First-principles data

We ran r2SCAN+U on tetragonal F<sub>8</sub>LiSrTa in I-4 (no spin) and found that its formation energy is -3.67 eV per atom.
When hexagonal Al<sub>6</sub>CoGe<sub>2</sub> in P-62m is calculated with r2SCAN+rVV10, the formation energy is -0.11 eV per atom.
When monoclinic Al<sub>7</sub>Bi<sub>4</sub>CrO<sub>18</sub> in P2 is calculated with r²SCAN, the formation energy is -2.58 eV per atom.
When tetragonal AgInTe<sub>4</sub>Zn<sub>2</sub> in I-42m is calculated with r²SCAN, the formation energy is -0.46 eV per atom.